HSE06-D3(BJ)//r2SCAN+rVV10 run on amorphous SiO2 terminated by -OSi(CH₃)₃ at 2.1 nm⁻² and -OH at 2.1 nm⁻², etch step (*O)3Si(OSi(CH3)3) + HF(g) + H2O(g) → (*O)2SiF(OSi(CH3)3) + *OH + H2O(g) (HF breaking the Si-O back bond, with H2O as the proton's relay), at the silicon atom originally bound to oxygen at 1.59, 1.61, 1.65 and 1.65 Å, with the 1.61 Å bond being cleaved, 1.45 nm² slab model (remark: one patch of a glass that a learned potential made; one site of one small amorphous model) finished: calculated gap of the thin slab with its surface states (before the step) = 6.50 eV, highest occupied level of the slab (before the step, relative to vacuum) = -7.68 eV, lowest unoccupied level of the slab (before the step, relative to vacuum) = -1.18 eV, calculated gap of the thin slab with its surface states (after the step, with any gaseous product gone) = 6.63 eV, highest occupied level of the slab (after the step, with any gaseous product gone, relative to vacuum) = -7.72 eV, lowest unoccupied level of the slab (after the step, with any gaseous product gone, relative to vacuum) = -1.10 eV
HSE06-D3(BJ)//r2SCAN+rVV10 run on bare Ge(111), with adatoms and rest atoms (2×2), etch step PF3(g) → F (on 1 Ge) + PF2 (on 1 Ge) (PF3 breaking its P-F bond), 1.66 nm² slab model (remark: its k-points omit Γ, so the gap may be too wide) finished: calculated gap of the thin slab with its surface states (before the step) = 0.86 eV, highest occupied level of the slab (before the step, relative to vacuum) = -4.87 eV, lowest unoccupied level of the slab (before the step, relative to vacuum) = -4.01 eV, calculated gap of the thin slab with its surface states (at the transition state) = 0.74 eV, calculated gap of the thin slab with its surface states (with the products adsorbed) = 0.79 eV
HSE06-D3(BJ)//r2SCAN+rVV10 run on β-Si3N4(0001) with respective NH2 and NH surface densities of 6.0 and 6.0 nm⁻², reaction N-H* + Ge(OEt)4 → N-Ge(OEt)3* + EtOH (first ligand exchange), lateral cell size 1.50 nm² finished: calculated gap of the thin slab with its surface states (before the step) = 4.14 eV, highest occupied level of the slab (before the step, relative to vacuum) = -4.87 eV, lowest unoccupied level of the slab (before the step, relative to vacuum) = -0.73 eV, calculated gap of the thin slab with its surface states (at the transition state) = 4.27 eV, calculated gap of the thin slab with its surface states (after the step, with any gaseous product gone) = 4.14 eV, highest occupied level of the slab (after the step, with any gaseous product gone, relative to vacuum) = -4.85 eV